Computed values

Task: estimate the N12 result for Hg4MgSTe4 in #119 (+1.5% biaxial strain in the (001) plane, other dimensions held).
Answer: lowest ω_opt(Γ) (< 0 if imaginary) 11.36 cm⁻¹

Task: estimate the HSEsol result for BaAuSn in P63/mmc (+1.5% biaxial strain in the (11-20) plane).
Answer: lowest ω_opt(Γ) (< 0 if imaginary) 33.06 cm⁻¹

Task: estimate the SevenNet-l3i5 (machine-learned potential) result for AlAgCsF6 in #5 (on the lattice of RbAgAlF6) (remark: doubtful).
Answer: lowest ω_opt(Γ) (< 0 if imaginary) 45.53 cm⁻¹

Q: What does r2SCAN give for CuAg2SiTe4 in #121 (+3% uniaxial strain along [001])?
A: The lowest ω_opt(Γ) (< 0 if imaginary) is 47.16 cm⁻¹.

Q: What does r2SCAN give for SrPtTeO6 in P312 (-1.5% biaxial strain in the (0001) plane)?
A: The lowest ω_opt(Γ) (< 0 if imaginary) is 125.7 cm⁻¹, the mean electronic dielectric constant ε_∞ is 3.986, the static refractive index n(0) averaged over directions is 1.996 and the birefringence (n_e − n_o) is -0.360.

Task: estimate the r2SCAN result for Ba10CaLa in I4/mmm (+2% biaxial strain in the (100) plane, other dimensions held).
Answer: lowest ω_opt(Γ) (< 0 if imaginary) 26.25 cm⁻¹

Task: estimate the HSE06 result for In3Se2S2 in #12.
Answer: lowest ω_opt(Γ) (< 0 if imaginary) 57.45 cm⁻¹

Q: What does PBEsol give for NiSc2As in #38 (-3% biaxial strain in the (001) plane, other dimensions held)?
A: The lowest ω_opt(Γ) (< 0 if imaginary) is 141.8 cm⁻¹.

Q: What does PBEsol give for PdLiKF6 in #149 (on the lattice of RbLiPdF6)?
A: The lowest ω_opt(Γ) (< 0 if imaginary) is 75.39 cm⁻¹, the mean electronic dielectric constant ε_∞ is 2.226, the static refractive index n(0) averaged over directions is 1.492 and the birefringence (n_e − n_o) is -0.079.

Task: estimate the HSE06 result for hcp In in #194.
Answer: lowest ω_opt(Γ) (< 0 if imaginary) 32.53 cm⁻¹

Task: estimate the r2SCAN result for Al2PTaO8 in #65.
Answer: lowest ω_opt(Γ) (< 0 if imaginary) -115.7 cm⁻¹, mean electronic dielectric constant ε_∞ 3.977 and static refractive index n(0) averaged over directions 1.994

Task: estimate the PBEsol result for Ca2ZrSnN4 in P2/m.
Answer: lowest ω_opt(Γ) (< 0 if imaginary) 90.32 cm⁻¹